Simulation summary

r2SCAN+rVV10 run on amorphous SiO2 with 1.4 free OH per nm², ligand transfer O* + CF4 → O-CF3* + F*, which hands F to a top Si atom (originally bonded to 4 O), lateral cell area of 1.45 nm² (remark: one patch of a glass that a learned potential made; the site is in a strained three-membered ring; the surface is metastable, as it has a lower form) finished: zero-point energy correction to the activation barrier, relative to the adsorbed state = -0.01 eV, ΔZPE of the transition state relative to the separated reactants = 0.02 eV, ΔZPE_ads (before reaction) = 0.03 eV, ZPVE correction to ΔE_rxn (product relative to separated reactants) = 0.04 eV
r2SCAN+rVV10 run on hydroxylated α-Al2O3(0001), with 15.3 bridging OH per nm², reaction O-H* + TiF4 → O-TiF3* + HF (first ligand exchange), 1.37 nm² cell finished: zero-point correction to the barrier height measured from the adsorbed reactants = -0.10 eV, ΔZPE (separated reactants → transition state) = -0.06 eV, ΔZPE of adsorption prior to reaction = 0.04 eV, ZPE contribution to ΔE_rxn (separated products relative to separated reactants) = -0.08 eV
r2SCAN+rVV10 run on (111) surface of germanium with one H atop every top-layer Ge atom, etch step (*Ge)GeH2Cl + H(g) → *Ge• + GeH3Cl(g) (H• breaking the last Ge-Ge back bond), lateral cell area of 1.25 nm² finished: zero-point energy correction to the activation barrier, relative to the adsorbed state = 0.02 eV, ΔZPE of the transition state relative to the separated reactants = 0.04 eV, ΔZPE_ads (before reaction) = 0.02 eV, ZPVE correction to ΔE_rxn (separated products relative to separated reactants) = 0.19 eV
r2SCAN+rVV10 run on Si(100)-(2×1), with one F on each dimer atom, etch step (*Si)2(*SiF)SiF → the surface without it + SiF2(g) (SiF2 leaving, with its neighbour's F; doped with P; P in place of a subsurface Si, two bonds from the site), 1.18 nm² cell (remark: a state is metallic, and so sensitive to the k-mesh; the saddle may be that of another motion) finished: zero point correction to the reaction barrier = -0.12 eV
r2SCAN+rVV10 run on otherwise H-covered Si(001)-2×1, with its top layer of Ge, reaction Ga(C2H5)2* → GaH(C2H5)* + C2H4(g) (β-hydride elimination; the group's β H atom goes to the Ga atom that bore the alkyl) at the two atoms of one dimer (Ge-Ga(C2H5)2 and Ge-H), periodic cell with a 2.36 nm² cross section finished: ΔE_ZPE for the activation barrier = -0.12 eV, zero-point correction to the reaction energy to the separated products = -0.19 eV
r2SCAN+rVV10 run on (0001) face of 4H-SiC with one hydrogen atom bonded to every surface silicon atom, etch step (*C)2Si(OH)2 + H2O(g) + H2O(g) → (*C)Si(OH)3 + *CH + H2O(g) (H2O breaking the Si-C back bond, with a second H2O as the proton's relay; once the site has reacted with 1 H2O), periodic slab with a lateral area of 0.98 nm² (remark: on the hexagonally stacked one of this polytype's two terraces) finished: ΔZPE‡ (relative to the adsorbed state) = -0.03 eV, ΔZPE (separated reactants → TS) = 0.16 eV, zero-point vibrational energy (ZPVE) correction to the coadsorption energy of the two unreacted molecules = 0.19 eV, ΔE_ZPE (separated reactants → separated products) = 0.09 eV
r2SCAN+rVV10 run on β-Si3N4(0001) surface with 6.0 NH2/nm² and 6.0 NH/nm², reaction N-SiH(NMe2)2* + NH2 → N-SiH(NMe2)(NMeCH2)* + NH3 (hydrogen abstraction by a radical; following N-H* + SiH(NMe2)3 → N-SiH(NMe2)2* + HNMe2; the grafted Si is bonded to one NH of the surface), periodic cell with a 1.50 nm² cross section finished: zero-point correction to the barrier height measured from the adsorbed reactants = -0.02 eV, ΔZPE (separated reactants → transition state) = 0.02 eV, ZPE contribution to ΔE_rxn (separated products relative to separated reactants) = 0.04 eV
r2SCAN+rVV10 run on clean monoclinic HfO2(001) surface, etch step Br2(g) → Br (on 1 Hf and 1 O) + Br (on 2 Hf), with the surface's Hf-O formed, and Hf-O parted (Br2 breaking its Br-Br bond), lateral cell area of 1.06 nm² (remark: the saddle covers only a later part of the step; the surface is metastable, as it has a lower form) finished: zero-point energy correction to the activation barrier, relative to the adsorbed state = -0.02 eV, ΔZPE of the transition state relative to the separated reactants = 0.01 eV
r2SCAN+rVV10 run on F-terminated β-Ga2O3(010) (11.6 F/nm²), ligand transfer F* + B(NMe2)3 → NMe2* + BF(NMe2)2, which hands NMe2 to a top Ga atom (originally bonded to 3 F and 2 O), lateral cell area of 1.37 nm² (remark: the surface is metastable, as it has a lower form) finished: zero-point energy correction to the activation barrier, relative to the adsorbed state = -0.01 eV, ΔZPE of the transition state relative to the separated reactants = -0.02 eV, ΔZPE_ads (before reaction) = 0 eV, ZPVE correction to ΔE_rxn (separated products relative to separated reactants) = 0.00 eV